Computed values

When monoclinic TiNb5C5 in C2/m is calculated with r2SCAN meta-GGA, the ρ is 7.26 g cm⁻³, the ΔE vs. competing phases is 31 meV atom⁻¹, the atomization energy per atom is 7.53 eV atom⁻¹ and the density of states at the Fermi level is 0.33 per eV per atom. We ran r2SCAN meta-GGA on tetragonal ZnAl2GeN4 in I-42m and found that its ρ is 4.74 g cm⁻³, its ΔE vs. competing phases is 9 meV atom⁻¹ and its atomization energy per atom is 4.94 eV atom⁻¹. We ran optB86b-vdW on rhombohedral Bi2As2S3 in R-3m and found that its ρ is 6.39 g cm⁻³, its ΔE vs. competing phases is 53 meV atom⁻¹ and its density of states at the Fermi level is 0.06 per eV per atom. When hexagonal Zr5Ga4 in P6_3/mcm is calculated with r²SCAN+rVV10, the ρ is 7.04 g cm⁻³, the ΔE vs. competing phases is 50 meV atom⁻¹, the atomization energy per atom is 5.28 eV atom⁻¹ and the density of states at the Fermi level is 0.93 per eV per atom. When cubic La4S3 in I-43d is calculated with r2SCAN meta-GGA, the ρ is 6.28 g cm⁻³, the ΔE vs. competing phases is 193 meV atom⁻¹, the atomization energy per atom is 5.40 eV atom⁻¹ and the density of states at the Fermi level is 0.24 per eV per atom. When tetragonal DyAgSe2 in I4_1md is calculated with r²SCANh, the ρ is 7.23 g cm⁻³ and the ΔE vs. competing phases is 33 meV atom⁻¹. In the lab, it shows a density of 7.29 g/cm³ (tetragonal, AgYbS2 type, X-ray). We ran r2SCAN meta-GGA on cubic Au2ZrAl in Fm-3m and found that its ρ is 11.79 g cm⁻³, its ΔE vs. competing phases is 38 meV atom⁻¹, its atomization energy per atom is 4.59 eV atom⁻¹ and its density of states at the Fermi level is 0.30 per eV per atom. When Pd5Ga2Ge in Pbam is calculated with r2SCAN meta-GGA, the ρ is 10.42 g cm⁻³, the ΔE vs. competing phases is 44 meV atom⁻¹, the atomization energy per atom is 4.31 eV atom⁻¹ and the density of states at the Fermi level is 0.38 per eV per atom. When orthorhombic Fe4O5 in Cmcm is calculated with r2SCAN meta-GGA, the ρ is 5.73 g cm⁻³, the ΔE vs. competing phases is 90 meV atom⁻¹, the atomization energy per atom is 5.16 eV atom⁻¹ and the density of states at the Fermi level is 0.23 per eV per atom. When antiperovskite La3PbC is calculated with r²SCAN+rVV10, the ρ is 7.44 g cm⁻³, the ΔE vs. competing phases is -29 meV atom⁻¹, the atomization energy per atom is 5.28 eV atom⁻¹ and the density of states at the Fermi level is 0.49 per eV per atom. We ran r²SCAN+rVV10 on rhombohedral Zn5Se4S in R3m and found that its ρ is 5.13 g cm⁻³, its ΔE vs. competing phases is 8 meV atom⁻¹ and its atomization energy per atom is 3.07 eV atom⁻¹. We ran r²SCAN+rVV10 on tetragonal Al3Bi2Te in I4/mmm and found that its ρ is 6.84 g cm⁻³, its ΔE vs. competing phases is 199 meV atom⁻¹, its atomization energy per atom is 3.08 eV atom⁻¹ and its density of states at the Fermi level is 0.36 per eV per atom. We ran r2SCAN meta-GGA on orthorhombic Ga4As2O9 in Pbam and found that its ρ is 5.15 g cm⁻³, its ΔE vs. competing phases is 11 meV atom⁻¹ and its atomization energy per atom is 4.65 eV atom⁻¹. When rhombohedral CsPt2S3 in R-3m is calculated with r2SCAN meta-GGA, the ρ is 6.59 g cm⁻³, the ΔE vs. competing phases is -57 meV atom⁻¹ and the atomization energy per atom is 4.32 eV atom⁻¹. When orthorhombic SrThBr6 in Pmma is calculated with r²SCAN+rVV10, the ρ is 5.57 g cm⁻³, the ΔE vs. competing phases is 32 meV atom⁻¹ and the atomization energy per atom is 4.26 eV atom⁻¹. When trigonal KGaPH in P3m1 is calculated with r²SCAN+rVV10, the ρ is 2.99 g cm⁻³, the ΔE vs. competing phases is -41 meV atom⁻¹ and the atomization energy per atom is 2.96 eV atom⁻¹. We ran r²SCAN+U on triclinic ZnFeSn2O6 in P1 and found that its ρ is 6.51 g cm⁻³ and its ΔE vs. competing phases is 42 meV atom⁻¹. When tetragonal Gd2Mo2O7 in I4_1/a is calculated with r²SCAN+U, the ρ is 7.35 g cm⁻³ and the ΔE vs. competing phases is -30 meV atom⁻¹. We ran r2SCAN meta-GGA on rhombohedral ScGa(BO3)2 in R-3 and found that its ρ is 4.16 g cm⁻³, its ΔE vs. competing phases is 0 meV atom⁻¹ and its atomization energy per atom is 6.44 eV atom⁻¹. We ran r²SCAN+rVV10 on tetragonal Nd5AlTe4 in I4/m and found that its ρ is 6.62 g cm⁻³, its ΔE vs. competing phases is 8 meV atom⁻¹ and its density of states at the Fermi level is 0.38 per eV per atom. We ran r²SCAN+rVV10 on rhombohedral ZnInPSe in R3m and found that its ρ is 4.99 g cm⁻³, its ΔE vs. competing phases is 19 meV atom⁻¹ and its atomization energy per atom is 3.21 eV atom⁻¹. When KSH in P21/m is calculated with r2SCAN meta-GGA, the ρ is 1.73 g cm⁻³, the ΔE vs. competing phases is -170 meV atom⁻¹ and the atomization energy per atom is 2.96 eV atom⁻¹. Measurements on KSH (hexagonal, R-3m) find a density of 1.69 g/cm³ (298 K). We ran r2SCAN meta-GGA on AgZn3 in P63/mmc and found that its ρ is 8.54 g cm⁻³, its ΔE vs. competing phases is 8 meV atom⁻¹, its atomization energy per atom is 1.85 eV atom⁻¹ and its density of states at the Fermi level is 0.21 per eV per atom. We ran r²SCAN+rVV10 on Hg3Te2S in Imm2 and found that its ρ is 7.83 g cm⁻³, its ΔE vs. competing phases is 29 meV atom⁻¹, its atomization energy per atom is 1.88 eV atom⁻¹ and its density of states at the Fermi level is 0.01 per eV per atom.